[TASK] Si vacancy with added 2 H near the interface of nitrided SiO2 on 4H-SiC(11-20), depth 2.2 Å in 4H-SiC, interface 1 (remark: one site in one model; shallow levels aren't counted; the defect moves or rebonds away from this site; includes a wider rearrangement of the stack; a broken-symmetry spin state): stable charge state q at EF = EV (4H-SiC) = 2 e, thermodynamically stable charge state with the Fermi level at the 4H-SiC CBM = -2 e